DFT results

DFT-r2SCAN run on B2Cr2Ni (Immm, orthorhombic) finished: mean on site force constant (Cr) = 227 N/m, mean on site force constant (Ni) = 227 N/m, mean on site force constant (B) = 228 N/m
DFT-r2SCAN run on MgO6Pt3 (Cmmm, orthorhombic) finished: mean on site force constant (Mg) = 91 N/m, mean on site force constant (Pt) = 597 N/m, mean on site force constant (O) = 289 N/m
DFT-r2SCAN run on Se4V2Zr (Cm, monoclinic) finished: mean on site force constant (Zr) = 167 N/m, mean on site force constant (V) = 116 N/m, mean on site force constant (Se) = 131 N/m
DFT-r2SCAN run on B12Ga3IK3S12Sm (P6322, hexagonal) finished: mean on site force constant (K) = 15 N/m, mean on site force constant (Sm) = 110 N/m, mean on site force constant (Ga) = 191 N/m, mean on site force constant (B) = 369 N/m, mean on site force constant (S) = 181 N/m, mean on site force constant (I) = 18 N/m
DFT-r2SCAN run on zinc-blende GaAs (F-43m) finished: mean on site force constant (Ga) = 152 N/m, mean on site force constant (As) = 181 N/m
DFT-r2SCAN run on AlPSeS3 (P1) finished: mean on site force constant (Al) = 191 N/m, mean on site force constant (P) = 346 N/m, mean on site force constant (Se) = 143 N/m, mean on site force constant (S) = 162 N/m
DFT-r2SCAN run on Ba2Y2CuPtO8 (Pnma) finished: mean on site force constant (Ba) = 94 N/m, mean on site force constant (Y) = 241 N/m, mean on site force constant (Cu) = 178 N/m, mean on site force constant (Pt) = 611 N/m, mean on site force constant (O) = 160 N/m
r²SCAN+rVV10 run on Bi2In3S7 (Cmc21, orthorhombic) finished: mean on site force constant (Bi) = 89 N/m, mean on site force constant (In) = 94 N/m, mean on site force constant (S) = 82 N/m